r²SCAN predicts that octalithium silicate [P6<sub>3</sub>cm, hexagonal] (at 300 K) has a κ<sub>ph</sub> of 8.7 W/(m K), an isotope-pure lattice thermal conductivity (LTC) of 8.8 W/(m K), a phonon thermal conductivity for a grain size of 100 nm of 6.1 W/(m K), a phononic thermal diffusivity of 2.7 mm²/s, an isochoric volumetric heat capacity of 3.15 MJ/(m³ K) and a heat-capacity-weighted phonon–phonon linewidth in per cent of frequency of 2.1. r2SCAN+rVV10 gives Sr3TaP3O [Pnma] (at 600 K) a κ<sub>ph</sub> of 2.1 W/(m K), an isotope-pure lattice thermal conductivity (LTC) of 2.1 W/(m K), a phonon thermal conductivity for a grain size of 100 nm of 1.4 W/(m K), a phononic thermal diffusivity of 1.4 mm²/s, an isochoric volumetric heat capacity of 1.54 MJ/(m³ K) and a heat-capacity-weighted phonon–phonon linewidth in per cent of frequency of 4.0.